Simulation summary

Formula  Space group  System  Theory  Remark  Result
orthorhombic PbZrO3  -  Nb incorporated on the Pb sublattice, 4h site with 8 bonds to O averaging 2.73 Å, at the point in the growth window where the defect forms most readily, element-referenced μ(Nb) = -4.46 eV and μ(Pb) = 0 eV  r2SCAN with HSE06 band edges  not checked against measurements  formation energy in the +3 charge state with the Fermi level at the valence band maximum -3.98 eV; formation energy in the +2 charge state with the Fermi level at the valence band maximum -1.11 eV; formation energy in the +1 charge state with the Fermi level at the valence band maximum 1.71 eV; formation energy in the 0 charge state with the Fermi level at the valence band maximum 5.41 eV; formation energy in the -1 charge state with the Fermi level at the valence band maximum 8.78 eV; formation energy in the -2 charge state with the Fermi level at the valence band maximum 12.53 eV
rhombohedral perovskite LaAlO3  -  Pd incorporated on the Al sublattice, best-case growth conditions for incorporation, μ_Pd = -0.51 eV and μ_Al = -7.22 eV with the elemental standard states as zero  r2SCAN with HSE06 band edges  not checked against measurements  formation energy in the +1 charge state with the Fermi level at the valence band maximum -0.87 eV; formation energy in the 0 charge state with the Fermi level at the valence band maximum 1.99 eV; formation energy in the -1 charge state with the Fermi level at the valence band maximum 5.14 eV; formation energy in the -2 charge state with the Fermi level at the valence band maximum 9.87 eV; formation energy in the -3 charge state with the Fermi level at the valence band maximum 13.61 eV; energy of defect formation with the Fermi level at the gap centre 1.79 eV
MgZn7Se8  F-43m  Mn on Mg's site, an ordered alloy, in the growth that favours it most, with chemical potentials relative to the elements of -1.87 eV for Mn and -2.8 eV for Mg  r2SCAN with HSE06 band edges  the defect may not keep this charge in a larger cell; not checked against measurements  formation energy in the +2 charge state with the Fermi level at the valence band maximum 0.34 eV; formation energy in the +1 charge state with the Fermi level at the valence band maximum 0.03 eV
cristobalite-like GeSe2  #122  interstitial N, at the chemical-potential limit giving the lowest formation energy, Δμ(N) = -1.03 eV (elemental reference)  r2SCAN+rVV10 with HSE06 band edges  a lower state may be missing; not checked against measurements  formation energy in the +2 charge state with the Fermi level at the valence band maximum 2.60 eV; formation energy in the +1 charge state with the Fermi level at the valence band maximum 2.44 eV; formation energy in the 0 charge state with the Fermi level at the valence band maximum 3.28 eV; formation energy in the -1 charge state with the Fermi level at the valence band maximum 4.62 eV; energy of defect formation with the Fermi level at the gap centre 3.28 eV
GaAlSb2  P-4m2  vanadium (V, which isn't a vacancy) on Ga's site, an ordered alloy, in the growth that favours it most, with chemical potentials relative to the elements of -0.36 eV for V and -0.29 eV for Ga  r2SCAN+rVV10 with HSE06 band edges  not checked against measurements  formation energy in the 0 charge state with the Fermi level at the valence band maximum 1.27 eV; formation energy in the -1 charge state with the Fermi level at the valence band maximum 2.24 eV; energy of defect formation with the Fermi level at the gap centre 1.27 eV
B20 RuSi  -  interstitial Pd, at the chemical-potential limit giving the lowest formation energy, Δμ(Pd) = -0.37 eV (elemental reference)  r2SCAN with HSE06 band edges  an unsure finite-size correction; a lower state may be missing; the defect may not keep this charge in a larger cell; not checked against measurements  formation energy in the +4 charge state with the Fermi level at the valence band maximum 5.83 eV; formation energy in the +3 charge state with the Fermi level at the valence band maximum 5.62 eV; formation energy in the +2 charge state with the Fermi level at the valence band maximum 5.50 eV; formation energy in the +1 charge state with the Fermi level at the valence band maximum 5.44 eV; formation energy in the -2 charge state with the Fermi level at the valence band maximum 6.79 eV
B-Nb2O5  -  Ba incorporated on the Nb sublattice, Δμi = 0 for all elements, relative to the elemental phases  HSE06  a hybrid suits this metal reservoir poorly; not checked against measurements  formation energy in the -3 charge state with the Fermi level at the valence band maximum 12.71 eV
InAl7N8  Cm  Mn on In's site, an ordered alloy, with chemical potentials relative to the elements of -1.12 eV for Mn and 0 eV for In  r2SCAN with HSE06 band edges  not checked against measurements  formation energy in the +2 charge state with the Fermi level at the valence band maximum -2.41 eV; formation energy in the +1 charge state with the Fermi level at the valence band maximum -1.19 eV; formation energy in the 0 charge state with the Fermi level at the valence band maximum 0.65 eV; formation energy in the -1 charge state with the Fermi level at the valence band maximum 3.25 eV; energy of defect formation with the Fermi level at the gap centre 0.65 eV